HSE06 gives the Ge-Cl pair (GeZr–ClO) in m-zirconia (charge 0, spin 1/2, on the O site with 3 Zr at a mean 2.09 Å, about C1 symmetry, nucleus: O with 3 Zr at 2.11 to 2.19 Å, 2.49 Å from the atom with the most spin) (remark: this charge is never the stable one) an isotropic ¹⁷O hyperfine coupling a of -32.2 MHz, an axial ¹⁷O hyperfine coupling b (A∥ = a + 2b) of -5.88 MHz, a quadrupole coupling eQVzz/h of ¹⁷O of -0.35 MHz, a field-gradient asymmetry η of 0.65, a net spin on the atom (in its Voronoi cell) of 0.050 electrons and a net s spin on the atom (in its PAW sphere) of 0.004 electrons. CCSD(T)//ωB97X-D3(BJ) predicts that the gas-phase protolysis SnCl4 + PH3 → Sn(PH2)Cl3 + HCl (remark: the same calculation in ωB97M-V missed its lab check on activation energies; its basis overbinds saddles with such heavy atoms, so the barrier is probably too low) has an activation enthalpy at 298 K (from separated reactants, singlet path) of 122.4 kJ/mol. PBEsol (partly with r2SCAN force constants) + T-matrix and Boltzmann transport predicts that interstitial Ti in BN in F-43m (neutral, 1e20 defects/cm³) (remark: the same calculation in r2SCAN missed its lab check; from a small supercell, whose images affect the defect strongly) has a mean phonon-defect scattering rate (3 THz) of 0.77 ns⁻¹, a mean phonon-defect scattering rate (4 THz) of 2.8 ns⁻¹, a mean phonon-defect scattering rate (6 THz) of 28 ns⁻¹, a mean phonon-defect scattering rate (8 THz) of 340 ns⁻¹, a mean phonon-defect scattering rate (12 THz) of 210 ns⁻¹ and a mean phonon-defect scattering rate (16 THz) of 230 ns⁻¹. r2SCAN gives Si (silicon) in P6$_3$/mmc (hexagonal-diamond structure, in tension along [2-1-10], other stresses relaxed) a true tensile stress (at 26.2% tensile strain) of 21.7 GPa. RPBE on rescaled r2SCAN geometries gives an additional S atom in a-TiN (mean over sampled cells, zero-point vibrations neglected) (remark: not checked against measurements; an unconverged hop may be higher; one hop may have a higher saddle; for H in metallic glasses such barriers are mostly above the measured ones; a learned potential made the glass) an activation energy of permeation (per atom, from triplet S2 gas) of 2.09 eV. r2SCAN predicts that the 12 O atoms (those within 4 Å of the defect) at an O vacancy (charge +2; the missing O was bonded to 4 In; nearest metals In at 2.5 Å, In at 2.6 Å, In at 2.7 Å, In at 2.8 Å and Ga at 2.9 Å) in amorphous In-Ga oxide (In:Ga = 3:1) (remark: not checked against measurements; a learned potential made the glass; without the cell's charged background, about 0.2 eV higher per unit of positive charge) has a mean initial-state O 1s binding-energy shift (relative to the same atoms without the defect) of 0.07 eV. r2SCAN+rVV10 predicts that asymmetric-dimer Si$_{0.5}$Ge$_{0.5}$(100)-p(2×2) dosed from the pristine state to 6.5 adsorbed Cl per nm² (1.23 nm² surface cell) (remark: one random arrangement of the alloy; this method missed its lab check on level shifts) has a highest occupied level of the slab's upper half (relative to vacuum) of -6.29 eV and a lowest unoccupied level of the slab's upper half (relative to vacuum) of -5.00 eV. PBEsol on HSE06 geometries gives Cr on La's site in hexagonal La2O3 in P-3m1 (charge +1, spin 1, about C3v symmetry, nucleus: O with 1 Cr at 1.82 Å and 3 La at 2.40 to 2.41 Å, 1.82 Å from the atom with the most spin) an isotropic ¹⁷O hyperfine coupling a of 0.81 MHz, an axial ¹⁷O hyperfine coupling b (A∥ = a + 2b) of 4.88 MHz, a quadrupole coupling eQVzz/h of ¹⁷O of -3.83 MHz and a net spin on the atom (in its Voronoi cell) of 0.070 electrons. r2SCAN predicts that a single nitrogen vacancy near the interface of fully strained Al$_{0.5}$Ga$_{0.5}$N on (0001)-oriented GaN (in Al$_{0.5}$Ga$_{0.5}$N, 6.0 Å from interface 1 (GaN (0001), Ga face, against Al$_{0.5}$Ga$_{0.5}$N), 2 Al + 2 Ga neighbours) (remark: one site in one model; shallow levels aren't counted) has a stable charge with the Fermi level at the VBM of GaN of 3 e and a stable charge with the Fermi level at the CBM of GaN of 1 e. PBE0-D3(BJ)/SMD//B3LYP-D4 predicts that the process Br$_2$ + SiH$_2$(GeH$_3$)$_2$ → GeH$_3$Br + SiH$_2$Br(GeH$_3$) in the aqueous phase (1 M undissociated species in pure water, implicit solvent only) (remark: checked against only a few measurements) has a Gibbs energy of reaction at 25 °C of -246.1 kJ/mol. G0W0@ωB97X-D3(BJ)//ωB97X-D3(BJ) gives gaseous MnCp(C2H4)(CO)2 (name: dicarbonyl(cyclopentadienyl)(ethylene)manganese) (remark: not checked against measurements) a binding energy of occupied level 7 (counted from the highest, with levels of like energy grouped) of 13.5 eV, a binding energy of occupied level 8 (counted from the highest, with levels of like energy grouped) of 13.9 eV, a binding energy of occupied level 9 (counted from the highest, with levels of like energy grouped) of 14.2 eV, a binding energy of occupied level 10 (counted from the highest, with levels of like energy grouped) of 14.3 eV, a binding energy of occupied level 11 (counted from the highest, with levels of like energy grouped) of 15.0 eV and a binding energy of occupied level 12 (counted from the highest, with levels of like energy grouped) of 15.1 eV. HISS gives near-interfacial Ga_i defect in an a-Al$_2$O$_3$/a-InGa$_3$Zn$_2$O$_8$ stack (1.3 Å into the amorphous InGa3Zn2O8 from interface 1, bonded to 4 O at charge +3, bonded to 1 Ga + 3 O at charge +1) (remark: one site in one model; one charge is only metastable; includes a wider rearrangement of the stack; the defect moves or rebonds away from this site; not converged with the cell's size; an unsure charge correction; the same calculation in HSE06 missed its lab check) a transition level above valence band of amorphous InGa3Zn2O8 (+3/+2) of 5.22 eV and a transition level above valence band of amorphous InGa3Zn2O8 (+3/+1) of 4.02 eV.